HfSn3S4Se2Te2, 2D form by PET-OMAD-S (machine-learned potential) → ΔE_mix vs. isostructural 2D Sn2S2SeTe and 2D Hf2S2SeTe 19.44 meV atom⁻¹